Computed values

Crystal & Space group & System & Theory & Strain component in the direction normal to (001) [%] \\
\hline
Cu2InGaSe4 (copper indium gallium selenide) & I-4 & -3% biaxial strain in the (001) plane & GGA-PBE & 3.628 \\
SnSi6C7 & I-4m2 & -2% biaxial strain in the (001) plane & GGA-PBE & 1.369 \\